Computed values

PET-OMat-S (machine-learned potential) gives a neutral Mo monovacancy (site 3 of 3) in Mo3WTe8 [Pmm2, No. 25] (24-atom supercell, elemental reference states) (remark: doubtful: it includes the strain energy of another functional's geometry) a defect formation energy of 2.7 eV.
DFT (PBE) predicts that the (0001) surface of hcp Ni [P63/mmc] (18.4 Å film) has a magnetic moment of 0.6 Bohr magnetons per atom.